Formula, Space group, System, Theory, Remark, Defect formation energy [eV]
ordered AlP0.2Sb0.8, "I-4, no. 82", "neutral Sb_Al (next to 4 Sb), 40-atom simulation cell, with respect to the elemental phases", PBEsol+D3(BJ), doubtful: it includes the strain energy of another functional's geometry, 1.50